Simulation summary

Calculations on the ligand redistribution RuCl4(g) + SiH(CH3)3(g) → RuHCl3(g) + SiCl(CH3)3(g) with ωB97X-D3(BJ) yield a reacting Si-H bond distance in reactant 2 of 1.49 Å, a second-reactant Mayer bond order for the Si–H bond that undergoes reaction of 0.94 and a Hirshfeld partial charge on the Si atom of the second reactant of 0.36 e.
With ωB97X-D3(BJ), we obtain for the abstraction SiH2Cl2(g) + F(g) → SiHCl2(g) + HF(g) a length of the reacting Si–H bond in the first reactant of 1.47 Å, a Mayer's bond order for the reacting silicon-hydrogen bond in the first-listed reactant of 0.94 and a Hirshfeld charge of Si in the first reactant of 0.35 e.
With B3LYP-D4/C-PCM, we obtain for the fourth transition state in the aqueous cleavage of the Si-H bond of SiH2(NH2)-H (a cluster model of hydrogen-rich nitride or polysilazane) by OH⁻ (3 further explicit waters, etchant at 1 mol/L, associative path; at this point: Si-H breaks) a silicon–hydrogen separation along the bond to the leaving group of 2.293 Å and an imaginary-mode frequency νi (magnitude) of 373 1/cm.
With B3LYP-D4/C-PCM, we obtain for the first intermediate in the aqueous cleavage of the Si-H bond of Si(OSiH3)(SiH3)2-H (a cluster model of silicon's native oxide) by OH⁻ with N(CH3)4⁺ (3 further explicit waters, etchant at 1 mol/L, its parts already together, associative path; at this point: adduct) a silicon–hydrogen separation along the bond to the leaving group of 1.481 Å.
Calculations on the gas-phase reaction SiH3N(CH3)2 + Ga(CH3)3 → SiH2(CH3)(N(CH3)2) + GaH(CH3)2 with ωB97X-D3(BJ) yield a length of the reacting Si–H bond in the first reactant of 1.49 Å, a Mayer's bond order for the reacting silicon-hydrogen bond in the first-listed reactant of 0.95, a Hirshfeld charge of Si in the first reactant of 0.34 e, a reacting Ga-C bond distance in reactant 2 of 1.97 Å, a second-reactant Mayer bond order for the Ga–C bond that undergoes reaction of 1.03 and a Hirshfeld partial charge on the Ga atom of the second reactant of 0.52 e.
Calculations on the second intermediate in the aqueous cleavage of the Si-H bond of Si(CH3)3-H (a cluster model of hydrogen-rich SiC or SiCO) by F⁻ (3 further explicit waters, etchant at 1 mol/L, associative path; at this point: with the bond broken and a new group on the center) with B3LYP-D4/C-PCM yield a silicon–hydrogen separation along the bond to the leaving group of 5.119 Å, a length of the new Si-F bond of 1.668 Å and a new bond–leaving group bond angle of 43 deg.
Calculations on the transition state in the aqueous oxidation of the Si-H bond of Si-H at a corner of a ten-atom cage cut from silicon and capped with H, as on a (111) face (a cluster model of silicon) by peracetic acid with HF (3 further explicit waters, etchant at 1 mol/L, its parts already together, one-step oxidation; at this point: Si-O forms, H-O forms, Si-H breaks, O-O breaks and 2 H transfers) with B3LYP-D4/C-PCM yield a silicon–hydrogen separation along the bond to the leaving group of 1.558 Å, an imaginary-mode frequency νi (magnitude) of 580 1/cm, an interatomic distance r(Si-O) for the developing bond of 1.887 Å and an angle between the incoming and leaving groups at the reaction center of 60 deg.
With ωB97X-D3(BJ), we obtain for the product complex of the gas-phase abstraction SiH(N(CH3)2)3 + F → Si(N(CH3)2)3 + HF (in the doublet electronic state) a r_Si–H (bond cleaved in the reaction) of 2.69 Å, a Si-H MBO (bond broken on reaction) of 0.03, a fluorine–hydrogen distance for the bond that the reaction forms of 0.98 Å and a Mayer bond order of the F–H bond formed in the reaction of 0.85.
With ωB97X-D3(BJ), we obtain for the reaction SiH2(N(CH3)2)(OCH3)(g) + CH3OH(g) → SiH(N(CH3)2)(OCH3)2(g) + H2(g) a length of the reacting Si–H bond in the first reactant of 1.49 Å, a Mayer's bond order for the reacting silicon-hydrogen bond in the first-listed reactant of 0.95, a Hirshfeld charge of Si in the first reactant of 0.41 e, a reacting H-O bond distance in reactant 2 of 0.96 Å and a second-reactant Mayer bond order for the H–O bond that undergoes reaction of 0.98.
With ωB97X-D3(BJ), we obtain for the transition state of the gas-phase protolysis SiH3N(CH3)2 + H2O2 → SiH2(N(CH3)2)(OOH) + H2 (singlet path) a Si-H distance (breaking bond) of 1.80 Å, a MBO of the breaking Si–H bond of 0.45, a H-O distance (breaking bond) of 1.29 Å, a MBO of the breaking H–O bond of 0.33, a Si···O separation in the nascent bond of 1.99 Å and a Mayer bond index for the forming Si-O bond of 0.53.
Calculations on gas-phase SiHCl3 activation by RhCl(CO)2 through oxidative addition to yield RhH(SiCl3)Cl(CO)2 with ωB97X-D3(BJ) yield a Si–H distance in the product (broken bond) of 2.02 Å, a BO_Mayer(Si–H) of the broken bond in the product of 0.21, a length of the new rhodium–silicon bond in the reaction product of 2.26 Å, a Mayer bond order of the new Rh-Si bond in the product of 1.02, a length of the new rhodium–hydrogen bond in the reaction product of 1.56 Å and a Mayer bond order of the new Rh-H bond in the product of 0.75.
With B3LYP-D4/C-PCM, we obtain for the second transition state in the aqueous oxidation of the Si-H bond of SiH(GeH3)2-H (a cluster model of SiGe) by H2O2 with HF (3 further explicit waters, etchant at 1 mol/L, its parts already together, multistep oxidation; at this point: H-O forms, Si-H breaks and O-O breaks) a silicon–hydrogen separation along the bond to the leaving group of 1.543 Å and an imaginary-mode frequency νi (magnitude) of 548 1/cm.
Calculations on the first transition state in the aqueous cleavage of the Si-H bond of Si(OH)3-H by water (helped by NH3) (3 further explicit waters, etchant at 1 mol/L, associative path; at this point: Si-O forms and H transfer) with B3LYP-D4/C-PCM yield a silicon–hydrogen separation along the bond to the leaving group of 1.484 Å, an imaginary-mode frequency νi (magnitude) of 783 1/cm, an interatomic distance r(Si-O) for the developing bond of 1.930 Å and an angle between the incoming and leaving groups at the reaction center of 83 deg.
With B3LYP-D4/C-PCM, we obtain for the second intermediate in the aqueous cleavage of the Si-H bond of Si(SiH3)2(OH)-H (a cluster model of silicon) by OH⁻ with N(CH3)4⁺ (3 further explicit waters, etchant at 1 mol/L, its parts already together, associative path; at this point: with the bond broken and a new group on the center) a silicon–hydrogen separation along the bond to the leaving group of 3.410 Å.
With B3LYP-D4/C-PCM, we obtain for the second transition state in the aqueous cleavage of the Si-H bond of Si(SiH3)(OH)2-H (a cluster model of silicon) by water (helped by H3PO4) (3 further explicit waters, etchant at 1 mol/L, associative path; at this point: Si-H breaks and H transfer) a silicon–hydrogen separation along the bond to the leaving group of 1.677 Å and an imaginary-mode frequency νi (magnitude) of 740 1/cm.
Calculations on the intermediate in the aqueous oxidation of the Si-H bond of Si(SiH3)(OH)2-H (a cluster model of silicon) by peracetic acid (3 further explicit waters, etchant at 1 mol/L, multistep oxidation; at this point: adduct) with B3LYP-D4/C-PCM yield a silicon–hydrogen separation along the bond to the leaving group of 1.488 Å.
With B3LYP-D4/C-PCM, we obtain for the first transition state in the aqueous cleavage of the Si-H bond of SiH(SiH3)F-H (a cluster model of silicon) by HF (3 further explicit waters, etchant at 1 mol/L, associative path; at this point: Si-F forms and H transfer) a silicon–hydrogen separation along the bond to the leaving group of 1.478 Å, an imaginary-mode frequency νi (magnitude) of 66 1/cm, an interatomic distance r(Si-F) for the developing bond of 2.424 Å and an angle between the incoming and leaving groups at the reaction center of 78 deg.